Q: What does MACE-MPA-0 (machine-learned potential) give for a neutral O vacancy defect (VO) in ThHf₂O₆ [P-31m] (vs. pure elements, 27 atoms/cell)?
A: The formation energy is 6.90 eV.

Task: estimate the GGA-PBEsol result for a neutral Fe vacancy defect (VFe) in La₂FeAlO₆ [R-3] (vs. pure elements, 40 atoms/cell) (remark: doubtful).
Answer: formation energy 3.18 eV

Task: estimate the GGA-PBE result for a neutral H interstitial (Hᵢ) in FeSi-type RuSi [P2₁3] (32-atom supercell, Si-rich conditions) (remark: doubtful: it includes the strain energy of another functional's geometry).
Answer: formation energy 0.91 eV

Task: estimate the GGA-PBEsol result for a neutral S antisite on the Zr site (SZr) in a sheet of ZrS₂ (36-atom supercell, Zr-rich conditions) (remark: doubtful: it includes the strain energy of another functional's geometry).
Answer: formation energy 8.57 eV